Computed values

| Compound | Symmetry | Theory | Bulk modulus K [GPa] |
|---|---|---|---|
| orthorhombic MgZr5Ru6 | Immm | DFT (r2SCAN) | 185 |